First-principles data

Crystal  Case  Functional  Remark  Result
GaN  defect pair of substitutional Zn on the Ga site and substitutional Be on the Ga site (Zn_Ga–Be_Ga), net spin moment: 0 μB for charge 0, 1 μB for charge -1  r2SCAN  one charge is never the lowest (negative U); one charge would lose its carrier to a band  mass-weighted displacement ΔQ between the charge states (0/-1) 5.49 amu^½ Å; largest displacement of an atom between the charge states (0/-1) 0.67 Å
monoclinic HfO2  defect pair of the H interstitial and substitutional Sn on the Hf site (H_i–Sn_Hf), net spin moment: 0 μB for charge +1, 1 μB for charge 0  HISS  one charge is never the lowest (negative U)  mass-weighted displacement ΔQ between the charge states (+1/0) 2.21 amu^½ Å; largest displacement of an atom between the charge states (+1/0) 0.19 Å